1. C32H30O8S2 [P-1]: r2SCAN + SOC spin splitting ΔEVB 0.00 meV, spin-splitting parameter α of the valence band 0.00 eV Å, spin-splitting energy ΔE (CB) 0.00 meV, coefficient α of the linear-in-k spin splitting in the conduction band 0.00 eV Å